First-principles data

Q: What does r2SCAN give for tetragonal NaZnP in #129 (temperature: 300 K)?
A: The upper cut-off frequency enclosing 50% of the integrated spectral thermal conductivity κ(ω) is 62 cm⁻¹ and the upper cut-off frequency enclosing 90% of the integrated spectral thermal conductivity κ(ω) is 147 cm⁻¹.

Task: estimate the r2SCAN+U result for rhombohedral TiVO3 in #148 (temperature: 600 K).
Answer: upper cut-off frequency enclosing 50% of the integrated spectral thermal conductivity κ(ω) 91 cm⁻¹ and upper cut-off frequency enclosing 90% of the integrated spectral thermal conductivity κ(ω) 247 cm⁻¹

Q: What does r2SCAN give for trigonal BaPtTeO6 in #149 (temperature: 600 K)?
A: The upper cut-off frequency enclosing 50% of the integrated spectral thermal conductivity κ(ω) is 67 cm⁻¹ and the upper cut-off frequency enclosing 90% of the integrated spectral thermal conductivity κ(ω) is 201 cm⁻¹.

Task: estimate the r2SCAN result for orthorhombic Gd3InO6 in #36 (temperature: 300 K).
Answer: upper cut-off frequency enclosing 50% of the integrated spectral thermal conductivity κ(ω) 46 cm⁻¹ and upper cut-off frequency enclosing 90% of the integrated spectral thermal conductivity κ(ω) 142 cm⁻¹

Q: What does r2SCAN give for hexagonal Sr5V3O12(O2) in #176 (temperature: 300 K)?
A: The upper cut-off frequency enclosing 50% of the integrated spectral thermal conductivity κ(ω) is 55 cm⁻¹ and the upper cut-off frequency enclosing 90% of the integrated spectral thermal conductivity κ(ω) is 235 cm⁻¹.

Task: estimate the r2SCAN result for sinhalite (MgAlBO4) (temperature: 300 K).
Answer: upper cut-off frequency enclosing 50% of the integrated spectral thermal conductivity κ(ω) 132 cm⁻¹ and upper cut-off frequency enclosing 90% of the integrated spectral thermal conductivity κ(ω) 279 cm⁻¹

Task: estimate the r2SCAN+rVV10 result for BiCuP2Se6 in R-3 (at 300 K).
Answer: upper cut-off frequency enclosing 50% of the integrated spectral thermal conductivity κ(ω) 31 cm⁻¹ and upper cut-off frequency enclosing 90% of the integrated spectral thermal conductivity κ(ω) 56 cm⁻¹

Task: estimate the r2SCAN result for orthorhombic Er2SiO4Se in #57 (temperature: 600 K).
Answer: upper cut-off frequency enclosing 50% of the integrated spectral thermal conductivity κ(ω) 56 cm⁻¹ and upper cut-off frequency enclosing 90% of the integrated spectral thermal conductivity κ(ω) 337 cm⁻¹

Q: What does r2SCAN+U give for trigonal BiFeSbO6 in #149 (temperature: 600 K)?
A: The upper cut-off frequency enclosing 50% of the integrated spectral thermal conductivity κ(ω) is 59 cm⁻¹ and the upper cut-off frequency enclosing 90% of the integrated spectral thermal conductivity κ(ω) is 224 cm⁻¹.

Task: estimate the r2SCAN result for orthorhombic TmCuS2 in #62 (temperature: 300 K).
Answer: upper cut-off frequency enclosing 50% of the integrated spectral thermal conductivity κ(ω) 37 cm⁻¹ and upper cut-off frequency enclosing 90% of the integrated spectral thermal conductivity κ(ω) 98 cm⁻¹

Task: estimate the r2SCAN result for low-temperature La2WO6 (temperature: 300 K).
Answer: upper cut-off frequency enclosing 50% of the integrated spectral thermal conductivity κ(ω) 50 cm⁻¹ and upper cut-off frequency enclosing 90% of the integrated spectral thermal conductivity κ(ω) 315 cm⁻¹

Q: What does r2SCAN+U give for trigonal Ba3MnSb2O6 in #164 (temperature: 300 K)?
A: The upper cut-off frequency enclosing 50% of the integrated spectral thermal conductivity κ(ω) is 47 cm⁻¹ and the upper cut-off frequency enclosing 90% of the integrated spectral thermal conductivity κ(ω) is 142 cm⁻¹.